Calculated properties

Within ωB97M-V//ωB97X-D3(BJ), the gas-phase oxygen transfer Ir(acac) + N2O → IrO(acac) + N2 (acac: acetylacetonate) (remark: this method missed its lab check on activation energies; strong spin-orbit coupling is left out) is found to have an enthalpic barrier at 298 K from infinitely separated reactants along the triplet reaction path of 0.1 kJ/mol.
the gas-phase reaction TiCl3(OEt) → TiHCl3 + MeCHO was studied in r2SCAN-D4//PBE0-D3(BJ) (remark: not checked against measurements; the saddle lies below the separated products), where its one-step enthalpy of the transition state relative to the reactants at 298 K equals 231.0 kJ/mol.
the gas-phase reaction MoEt6 + NH3 → MoEt5(NH2) + C2H6 was studied in CCSD(T)//PBE0-D3(BJ) (remark: not checked against measurements; the barrier from the reactants' complex may be much higher), where its Δ‡H (one step, 298 K, from separated reactants) equals 97.7 kJ/mol.
the gas-phase reaction Co(acac)3 + HF → CoF(acac)2 + Hacac (acac: acetylacetonato) was studied in r2SCAN-D4//PBE0-D3(BJ) (remark: not checked against measurements; the saddle lies below the separated products; the products need a change of spin; the barrier from the reactants' complex may be much higher), where its Δ‡H (one step, 298 K, from separated reactants) equals 95.6 kJ/mol.
the gas-phase reaction Si(NMe2)3(StBu) → Si(NMe2)3(SH) + Me2C=CH2 was studied in ωB97M(2)//PBE0-D3(BJ) (remark: not checked against measurements), where its one-step enthalpy of the transition state relative to the reactants at 298 K equals 231.5 kJ/mol.
Within PW6B95-D3(BJ)//ωB97X-D3(BJ), the homogeneous gas-phase protolytic reaction between Ga(CH3)3 and HI producing Ga(CH3)2I and CH4 (remark: the same calculation in ωB97M-V missed its lab check on activation energies) is found to have a ΔH‡ (298 K, singlet path, vs. separated reactants) of 11.9 kJ/mol.
Within ωB97M(2)//PBE0-D3(BJ), the gas-phase reaction Si2Cl6 → SiCl4 + SiCl2 (remark: the same calculation in ωB97M-V missed its lab check on main-group barriers) is found to have an Eyring activation enthalpy at 298 K (single step) of 195.4 kJ/mol.
Within ωB97M-V//PBE0-D3(BJ), the gas-phase reaction SiMeCl3 + H2O → SiCl3(OH) + CH4 (remark: not checked against measurements; the barrier from the reactants' complex may be much higher) is found to have a Δ‡H (one step, 298 K, from separated reactants) of 185.1 kJ/mol, a Gibbs free energy of activation at 298 K and 1 bar (one step, relative to separated reactants) of 229 kJ/mol, a Gibbs free energy of activation at 500 K and 1 bar (one step, relative to separated reactants) of 260 kJ/mol and a Gibbs free energy of activation at 700 K and 1 bar (one step, relative to separated reactants) of 291 kJ/mol.
Within ωB97M-V//PBE0-D3(BJ), the gas-phase reaction Co(acac)(CO)2 + H2 → CoH(CO)2 + Hacac (acac: acetylacetonato) (remark: not checked against measurements; the saddle lies below the separated products; a ground state's spin is unsure; oxidative addition wasn't searched) is found to have a Δ‡H (one step, 298 K, from separated reactants) of 105.9 kJ/mol, a Gibbs free energy of activation at 298 K and 1 bar (one step, relative to separated reactants) of 138 kJ/mol, a Gibbs free energy of activation at 500 K and 1 bar (one step, relative to separated reactants) of 161 kJ/mol and a Gibbs free energy of activation at 700 K and 1 bar (one step, relative to separated reactants) of 186 kJ/mol.
the gas-phase reaction Si(CH3)3(OCH3) + Si(OCH3)(OSiH3)3 → Si(CH3)3(OSi(OSiH3)3) + CH3OCH3 (second reactant: a molecular model of a methoxy group; surface modeled: silica) was studied in ωB97M-V//ωB97X-D3(BJ) (remark: not checked against measurements), where its ΔH‡ (298 K, singlet path, vs. separated reactants) equals 295.9 kJ/mol.
the gas-phase reaction of Ni(CO)3 with CH3CH2I giving the oxidative-addition product Ni(C2H5)I(CO)3 was studied in CCSD(T)//ωB97X-D3(BJ) (remark: the same calculation in ωB97M-V missed its lab check on activation energies; backside and radical paths weren't searched; its basis overbinds saddles with such heavy atoms, so the barrier is probably too low), where its ΔH‡ (298 K, singlet path, vs. separated reactants) equals 69.7 kJ/mol.
the gas-phase reaction Ge(OEt)4 + HF → GeF(OEt)3 + EtOH was studied in ωB97M-V//PBE0-D3(BJ) (remark: not checked against measurements; the barrier from the reactants' complex may be much higher), where its Δ‡H (one step, 298 K, from separated reactants) equals 20.5 kJ/mol, its Gibbs free energy of activation at 298 K and 1 bar (one step, relative to separated reactants) equals 63 kJ/mol, its Gibbs free energy of activation at 500 K and 1 bar (one step, relative to separated reactants) equals 93 kJ/mol and its Gibbs free energy of activation at 700 K and 1 bar (one step, relative to separated reactants) equals 122 kJ/mol.
Within PBE0-D3(BJ), the gas-phase reaction BMe2(NiPr2) → BMe2(NHiPr) + propene (remark: not checked against measurements) is found to have a one-step enthalpy of the transition state relative to the reactants at 298 K of 326.6 kJ/mol and an entropy change from reactants to transition state at 298 K and 1 bar, one step of 18 J/(mol K).
the gas-phase reaction MoOF4 + Si(OOH)(OSiH3)3 → MoO(OOSi(OSiH3)3)F3 + HF (second reactant: a molecular model of a hydroperoxide; surface modeled: silica) was studied in PW6B95-D3(BJ)//ωB97X-D3(BJ) (remark: not checked against measurements; another of the model's groups binds in the highest saddle, which may lie too low), where its ΔH‡ (298 K, singlet path, vs. separated reactants) equals 19.9 kJ/mol.
the gas-phase reaction AsH2(NCO) → AsH + HNCO was studied in ωB97M(2)//PBE0-D3(BJ) (remark: not checked against measurements; the products need a change of spin), where its one-step enthalpy of the transition state relative to the reactants at 298 K equals 218.1 kJ/mol.
Within PW6B95-D3(BJ)//ωB97X-D3(BJ), the gas-phase reaction Si(CH3)3(N(CH3)2) + Si(OH)2(OSiH3)2 → Si(CH3)3(OSi(OH)(OSiH3)2) + HN(CH3)2 (second reactant: a molecular model of a geminal silanol; surface modeled: silica) (remark: not checked against measurements) is found to have a ΔH‡ (298 K, singlet path, vs. separated reactants) of 19.7 kJ/mol.
the gas-phase reaction TeHI → Te + HI was studied in r2SCAN-D4//PBE0-D3(BJ) (remark: not checked against measurements; the products need a change of spin), where its one-step enthalpy of the transition state relative to the reactants at 298 K equals 152.8 kJ/mol.
gas-phase ligand exchange between ZrCl4 and Si2H6 to form ZrHCl3 and SiH3SiH2Cl was studied in r2SCAN-D4//ωB97X-D3(BJ) (remark: not checked against measurements; the saddle lies below the separated products), where its ΔH‡ (298 K, singlet path, vs. separated reactants) equals 110.7 kJ/mol.
the gas-phase reaction SiMe3(nPr) → SiHMe3 + propene was studied in ωB97M(2)//PBE0-D3(BJ) (remark: not checked against measurements), where its one-step enthalpy of the transition state relative to the reactants at 298 K equals 363.4 kJ/mol.
Within ωB97M-V//ωB97X-D3(BJ), gas-phase ligand exchange between SiF4 and Zn(C2H5)2 to form SiF3CH2CH3 and Zn(C2H5)F (remark: not checked against measurements) is found to have a ΔH‡ (298 K, singlet path, vs. separated reactants) of 73.9 kJ/mol.
Within r2SCAN-D4//PBE0-D3(BJ), the gas-phase reaction Nb(NMe2)5 + H2O → Nb(NMe2)4(OH) + HNMe2 (remark: not checked against measurements; the reactants first form a complex; the barrier from the reactants' complex may be much higher) is found to have a Δ‡H (one step, 298 K, from separated reactants) of -15.5 kJ/mol.
the gas-phase reaction Ti(NiPr2)(OMe)3 → Ti(NHiPr)(OMe)3 + propene was studied in PBE0-D3(BJ) (remark: not checked against measurements), where its one-step enthalpy of the transition state relative to the reactants at 298 K equals 274.3 kJ/mol and its entropy change from reactants to transition state at 298 K and 1 bar, one step equals -12 J/(mol K).
the gas-phase reaction VO(OiPr)3 + NH3 → VO(NH2)(OiPr)2 + iPrOH was studied in ωB97M-V//PBE0-D3(BJ) (remark: not checked against measurements; the barrier from the reactants' complex may be much higher), where its Δ‡H (one step, 298 K, from separated reactants) equals 80.4 kJ/mol, its Gibbs free energy of activation at 298 K and 1 bar (one step, relative to separated reactants) equals 123 kJ/mol, its Gibbs free energy of activation at 500 K and 1 bar (one step, relative to separated reactants) equals 153 kJ/mol and its Gibbs free energy of activation at 700 K and 1 bar (one step, relative to separated reactants) equals 181 kJ/mol.
the gas-phase reaction OsCp2 + HF → OsCpF + CpH was studied in CCSD(T)//PBE0-D3(BJ) (remark: not checked against measurements; the saddle lies below the separated products; the barrier from the reactants' complex may be much higher), where its Δ‡H (one step, 298 K, from separated reactants) equals 207.2 kJ/mol.